DFT results

r2SCAN+rVV10 gives Mg1 Pd1 Te1 (space group F-43m) a total magnetic moment per atom of 0.00 Bohr magnetons per atom.